orthorhombic TiNiSi in Pnma by r2SCAN => states at the Fermi level 0.12 per eV per atom
BaPdBr5 in C2/c by r2SCAN+rVV10 => states at the Fermi level 0.053 per eV per atom
EuNpO₈P₂ in P1̄ by r2SCAN+U => states at the Fermi level 0.81 per eV per atom
BaCr₂S₃ in Cmcm by r2SCAN => states at the Fermi level 0.21 per eV per atom
MnRh₂Sc in Fm3̄m by r2SCAN => states at the Fermi level 0.56 per eV per atom
AlMgNiRh in F4̄3m by r2SCAN => states at the Fermi level 0.44 per eV per atom
BaIrIn in P21/c by r2SCAN => states at the Fermi level 0.44 per eV per atom
Sc8PtGa2 in C2/m by r2SCAN => states at the Fermi level 0.84 per eV per atom
Sr6NiAu2 in R-3 by r2SCAN => states at the Fermi level 0.59 per eV per atom
Ti4Mo3Ga in Pmmm by r2SCAN => states at the Fermi level 0.92 per eV per atom
AuYZn in Pnma by r2SCAN => states at the Fermi level 0.61 per eV per atom
Al₄FeRu₃ in I4/mmm by r2SCAN => states at the Fermi level 0.30 per eV per atom
Co₂Hf₂Ir in P4/mbm by r2SCAN => states at the Fermi level 0.73 per eV per atom
BaSrZn2Bi4 in I4mm by r2SCAN+rVV10 => states at the Fermi level 0.15 per eV per atom
Ag₂CuPt in Pmm2 by r2SCAN => states at the Fermi level 0.29 per eV per atom
Co2Sb3 in R-3c by r2SCAN => states at the Fermi level 0.54 per eV per atom